Simulation summary

At the PBEsol level, Ta diffusion along the (10-13)[1-210] symmetric tilt grain boundary in hcp Ru (remark: the same calculation in r2SCAN missed its lab check) shows a [1-210] diffusion activation energy, migration plus any defect formation of 3.67 eV, a [30-3-2] diffusion activation energy, migration plus any defect formation of 5.35 eV, a minimum activation energy over directions, referenced to bulk diffusion of -1.69 eV and a difference between grain-boundary and bulk activation energies plus segregation energy (lowest-barrier direction) of -2.29 eV.
According to ωB97M-V/SMD//B3LYP-D4, the aqueous oxidation of the Si-Si bond of SiF3-Si(SiH3)2GeH3 (a cluster model of SiGe) by HO2⁻ (3 further explicit waters, etchant at 1 mol/L, multistep oxidation) (remark: this method missed its lab check; the change with temperature is unreliable) has a Gibbs free energy barrier at 80 °C (largest rise from the reactants or any preceding minimum) of 37.4 kJ mol⁻¹ and a common logarithm of the transition-state theory (TST) rate per bond per second in 1 molar etchant at 80 °C of 7.3.